Computed values

## CH₃CH(CH₃)OH* decomposition to CH₃C(CH₃)OH* + H* over Ir(111) in the presence of coadsorbed ethylcyclopentadienyl (EtCp) at 1.9 nm⁻², surface cell area 1.61 nm²
rev-vdW-DF2 results
remark: this method missed its lab check on clean surfaces' barriers
activation barrier relative to the adsorbed reactant: 0.81 eV

## the reaction HCOOH* → HCOO* + H* on Ru(0001) precovered with 1.3 (Cp) per nm², 1.59 nm² cell
r2SCAN+rVV10//rev-vdW-DF2 results
remark: the same calculation in rev-vdW-DF2 missed its lab check on clean surfaces' barriers
activation barrier relative to the adsorbed reactant: 0.20 eV
reverse activation energy relative to the separately adsorbed products: 1.59 eV

## HCOOH(ads) → HCOO(ads) + H(ads) on Mo(110) at a CO precoverage of 10.7 nm⁻², surface cell area 1.12 nm²
RPBE//rev-vdW-DF2 results
remark: the reactant is unbound in this method, so this means little
activation barrier relative to the adsorbed reactant: 0.99 eV

## the reaction Rh(CH2CHCHCH2)(Cp)* → Rh(Cp)* + CH2CHCHCH2* on Rh(211) precovered with 1.7 (Cp) per nm², 1.78 nm² cell
rev-vdW-DF2 results
remark: this method missed its lab check on clean surfaces' barriers; the layer rearranges into a higher form than its reference, and a lower one may exist; the search may have missed a lower arrangement of the layer
activation barrier relative to the adsorbed reactant: 0.31 eV
ETS − E(gas-phase reactant): -2.42 eV
transition-state destabilisation relative to the clean surface, both energies referenced to the gas (positive = less stable): 1.34 eV

## SiH₃Cl* dissociation into SiH₃* and Cl* on the Si-terminated (112) surface of tetragonal MoSi₂ with 16.9 preadsorbed F atoms per nm², surface cell area 1.24 nm²
RPBE//rev-vdW-DF2 results
remark: the surface itself rearranges; the layer has a lower arrangement that the search missed; may include a further rebuilding of the surface; the reactant is unbound in this method, so this means little
activation barrier relative to the adsorbed reactant: 3.78 eV

## reaction Cu(cyclo[CCHCHCHCH])* → Cu* + cyclo[CCHCHCHCH]* on Al/Cu-terminated η2-CuAl(001) (axes b < c < a)
r2SCAN+rVV10//rev-vdW-DF2 results
remark: the same calculation in rev-vdW-DF2 missed its lab check
activation barrier relative to the adsorbed reactant: 0.87 eV

## fragmentation of adsorbed SiH₂I₂ into adsorbed SiHI₂ and one hydrogen adatom on the Si-terminated (111) face of C54 TiSi₂ precovered with fluorine at an areal density of 15.4 atoms/nm², surface cell area 1.36 nm²
optB88-vdW//rev-vdW-DF2 results
remark: the same calculation in rev-vdW-DF2 missed its lab check on clean surfaces' barriers; the surface itself rearranges; the layer rearranges into a lower form than its reference; the layer has a lower arrangement that the search missed; counts from the reactant's rearranged layer; the top may be too high, as its layer is in a higher form than the reactant's; may include a further rebuilding of the surface
activation barrier relative to the adsorbed reactant: 1.31 eV

## PH* dissociation to H* and P* on the Si-terminated Mo₅Si₃(110) surface
RPBE//rev-vdW-DF2 results
remark: the barrier may be too low, as DFT didn't follow the whole path
activation barrier relative to the adsorbed reactant: 0.18 eV

## reaction Ru(C6H6)(chd)* → Ru(cyclo[CCHCHCHCHCH])(chd)* + H* on Al-terminated RuAl(100) precovered with 6.2 CH3 per nm², 1.61 nm² cell, chd: 1,3-cyclohexadiene
optB88-vdW//rev-vdW-DF2 results
remark: the same calculation in rev-vdW-DF2 missed its lab check on clean surfaces' barriers; the barrier may be too high, as the path starts above the reactants' lowest state
activation barrier relative to the adsorbed reactant: 2.30 eV
ETS − E(gas-phase reactant): 1.31 eV

## H-transfer step from adsorbed CH₂CNH to the Pt(111) surface, CH₂CNH* → CHCNH* + H*
r2SCAN+rVV10//rev-vdW-DF2 results
remark: the same calculation in rev-vdW-DF2 missed its lab check
activation barrier relative to the adsorbed reactant: 0.86 eV
ETS − E(gas-phase reactant): -1.58 eV

## reaction Al(C2H5)(hfac)* → Al(C2H5)* + hfac* on Al/Cu-terminated θ-CuAl2(101), hfac: hexafluoroacetylacetonate
r2SCAN+rVV10//rev-vdW-DF2 results
remark: the same calculation in rev-vdW-DF2 missed its lab check; the surface itself rearranges
activation barrier relative to the adsorbed reactant: 1.39 eV

## elementary step SiH₃N(CH₃)₂* → SiH₂N(CH₃)₂* + H* on NiSi(111) (Ni/Si termination, Cl precoverage 6.9 nm⁻²), surface cell area 1.16 nm²
optB88-vdW//rev-vdW-DF2 results
remark: the same calculation in rev-vdW-DF2 missed its lab check on clean surfaces' barriers; the surface itself rearranges; the layer rearranges into a higher form than its reference, and a lower one may exist
activation barrier relative to the adsorbed reactant: 1.23 eV
ETS − E(gas-phase reactant): 0.42 eV

## reaction NH* → H* + N* on Al/Ni-terminated NiAl(110) precovered with 7.5 Al(CH3) per nm², surface cell area 0.94 nm²
rev-vdW-DF2 results
remark: this method missed its lab check on clean surfaces' barriers; an adsorbed state may be short-lived; the barrier may be too high, as the path starts above the reactants' lowest state; the surface itself rearranges; the layer rearranges into a higher form than its reference, and a lower one may exist
activation barrier relative to the adsorbed reactant: 2.79 eV

## reaction Ta(N(CH3)2)4(NH3)* → Ta(HN(CH3)2)(N(CH3)2)3(NH2)* on N-terminated ε-TaN(10-11)
optB88-vdW//rev-vdW-DF2 results
remark: the same calculation in rev-vdW-DF2 missed its lab check; a reactant or product has no intact minimum; further bonds break past the saddle
activation barrier relative to the adsorbed reactant: 0.84 eV

## decomposition of SiH₃Cl* to SiH₃* + Cl* over silicon-terminated CoSi₂(111) with preadsorbed cobalt (5.4 atoms/nm²), surface cell area 1.12 nm²
RPBE//rev-vdW-DF2 results
remark: an adsorbed state may be short-lived; it may split as it lands; the barrier may be too low, as DFT didn't follow the whole path
activation barrier relative to the adsorbed reactant: 0.53 eV

## reaction Zr(CH3)* → Zr* + CH3* on Al-terminated D023-ZrAl3(110)
r2SCAN+rVV10//rev-vdW-DF2 results
remark: the same calculation in rev-vdW-DF2 missed its lab check; the saddle has no imaginary mode on a rigid slab
activation barrier relative to the adsorbed reactant: 0.96 eV

## the reaction SiHCl3* → SiCl3* + H* on Si/Ti-terminated Ti5Si3(0001)
r2SCAN+rVV10//rev-vdW-DF2 results
remark: the same calculation in rev-vdW-DF2 missed its lab check; run without spin, with rev-vdW-DF2's change with spin added; the program warned about an electronic state; it probably has a faster way to split
activation barrier relative to the adsorbed reactant: 0.30 eV
ETS − E(gas-phase reactant): -2.38 eV